Computed values

## hydrogen interstitial (H_i) in amorphous Sn-Zn oxide with Sn:Zn = 1:2, mean over sites
HSE06 (relaxed in HSE06) + transition-state theory with r2SCAN prefactors results
remark: a learned potential made the glass; not checked against measurements; only 6 of 18 sites gave a value; in r2SCAN it would probably ionise first at some sites
log10(k/s⁻¹) for the lowest-barrier M–H → hydroxyl conversion at 100 °C, q = -1: 3.1
log10(k/s⁻¹) for the lowest-barrier M–H → hydroxyl conversion at 250 °C, q = -1: 6.1
log10(k/s⁻¹) for the lowest-barrier M–H → hydroxyl conversion at 400 °C, q = -1: 7.7

## an O vacancy in amorphous Ga-Zn oxide (Ga:Zn = 1:2), mean over sites
DD-PBE0 + transition-state theory with r2SCAN prefactors results
remark: a learned potential made the glass; not checked against measurements
log10(rate/s⁻¹) at T = 100 °C, vacancy migration by the lowest-barrier single hop, charge +2: 2.2
log10(rate/s⁻¹) at T = 250 °C, vacancy migration by the lowest-barrier single hop, charge +2: 5.3
log10(rate/s⁻¹) at T = 400 °C, vacancy migration by the lowest-barrier single hop, charge +2: 7.0

## hydrogen interstitial (H_i) in amorphous In-W oxide with In:W = 14:1, mean over sites
r2SCAN + transition-state theory results
remark: a learned potential made the glass; not checked against measurements; in r2SCAN it would probably ionise first at most sites
log10 of the hop rate (s⁻¹) for the lowest-barrier H jump between metal atoms, charge state -1, 100 °C: 0.9
log10 of the hop rate (s⁻¹) for the lowest-barrier H jump between metal atoms, charge state -1, 250 °C: 4.4
log10 of the hop rate (s⁻¹) for the lowest-barrier H jump between metal atoms, charge state -1, 400 °C: 6.4

## V_O in a-In-Nb-O (In:Nb = 5:1), mean over sites
HSE06 + transition-state theory with r2SCAN prefactors results
remark: a learned potential made the glass; not checked against measurements; only 5 of 12 sites gave a value; in r2SCAN it would probably ionise first at most sites; a larger cell would probably lower r2SCAN's barrier at most sites
log10(rate/s⁻¹) at T = 100 °C, vacancy migration by the lowest-barrier single hop, charge 0: -7.3
log10(rate/s⁻¹) at T = 250 °C, vacancy migration by the lowest-barrier single hop, charge 0: -1.4
log10(rate/s⁻¹) at T = 400 °C, vacancy migration by the lowest-barrier single hop, charge 0: 2.0